Formula	Space group	Case	Theory	Remark	Result
HfZrSn2Se8	C2	-1% biaxial strain in the (010) plane	DFT (PBEsol)	-	energy relative to the unstrained cell 0.323 meV/atom; mean in-plane stress, positive in tension -0.113 GPa
PbSi2N4	Cc	on the lattice of GeSi2N4	DFT (r2SCAN)	-	calculated band gap 2.1 eV
ZrZn<sub>3</sub>Cs<sub>2</sub>F<sub>12</sub>	R-3m	+3.6% biaxial strain in the (0001) plane	DFT (PBE)	-	volume 19 Å³ per atom
ordered Hf<sub>0.4</sub>Zr<sub>0.6</sub>Se<sub>2</sub>	I4/mmm	-	DFT (PBE)	doubtful	density of states within about 0.4 eV of the Fermi level 0.408 states/eV per atom